{"formula": "amorphous InGaZnO4 (cooled at 270 K/ps)", "case": "In atom (neighbours O at 2.06, 2.09, 2.13, 2.15 and 2.25 Å; nearest metal Ga at 3.01 Å), defect-free, quenched sample 5", "xc": "HSE06 ΔSCF on r2SCAN geometries", "remark": "not checked against measurements; a learned potential made the glass", "In 3d chemical shift in binding energy, referenced to the average of all In sites in the defect-free film [eV]": 0.08}